Formula & Space group & Functional & Powder d [pm/V] & Largest d with pump and harmonic polarised alike [pm/V] & Miller ratio [pm/V] \\
\hline
lanthanum magnesium copper phosphide (LaMgCuP2) & P3m1 & r2SCAN & 23.5 & 29.2 & 0.017 \\
wurtz-stannite AgCd2GaSe4 & Pmn2_1 & r2SCAN & 17.6 & 34.6 & 0.088 \\